Calculated properties

[DFT-LDA] half-Heusler YNiSb: electron effective mass = 0.74 m_e
[DFT (PBE)] gamma-molybdenum monocarbide, uniaxially strained by -0.75% along [11-20]: density of states within about 0.2 eV of the Fermi level = 0.212 states/eV per atom, mean Fermi velocity = 5.618 10⁵ m/s, Drude plasma energy (mean over directions) = 4.160 eV, resistivity times mean free path, ρλ (mean over directions) = 16.69 10⁻¹⁶ Ω m², energy relative to the unstrained cell = 1.054 meV/atom, uniaxial stress, positive in tension = -4.169 GPa